Simulation summary

At the DFT-r2SCAN level, Gd(OH)Se (space group P21/m) shows a gadolinium 5d occupation number per atom of 1.5, a band center ε_5d − E_VBM of occupied Gd states of -3.43 eV, a gadolinium 4f occupation number per atom of 7.1, a band center ε_4f − E_VBM of occupied Gd states of -4.37 eV, an oxygen 2p occupation number per atom of 4.9 and a band center ε_2p − E_VBM of occupied O states of -4.82 eV.

At the DFT-r2SCAN level, YSc2Ga4 (space group I4/mmm) shows a volume of 19.9 Å³/atom.